* TeEt2 adsorbed on hydroxylated α-Al2O3(0001), with 15.3 bridging OH per nm², adsorbed without dissociation, 0.73/nm²: r2SCAN+rVV10 shortest nonbonded Te···H distance between adsorbate Te and surface H 2.77 Å